DFT results

| Compound | System | Method | Remark | Energy barrier for the molecule to penetrate the adlayer, relative to the gas phase [eV] |
|---|---|---|---|---|
| Ru(tmm)(CO)3 adsorbed on Ru(0001) precovered with 3.1 tmm per nm² | 1.59 nm² cell, tmm: trimethylenemethane | RPBE//rev-vdW-DF2 | a rough estimate, and no saddle; the path's top lies elsewhere | 3.63 |
| RhCl(PF3)2 adsorbed on Rh(111) precovered with 5.1 C2H5 per nm² | 1.57 nm² cell | RPBE//rev-vdW-DF2 | a rough estimate, and no saddle | 1.12 |
| Al(CH3CH(CH2)CH3)3 adsorbed on Al/Ni-terminated NiAl(110) precovered with 7.3 CO per nm² | 1.64 nm² cell | RPBE//rev-vdW-DF2 | a rough estimate, and no saddle | 2.57 |
| Al(CH3)3 on Al-terminated θ-CuAl2(001) with 8.2 preadsorbed Cl atoms per nm² | 1.46 nm² cell | RPBE//rev-vdW-DF2 | a rough estimate, and no saddle; the path's top lies elsewhere | 2.09 |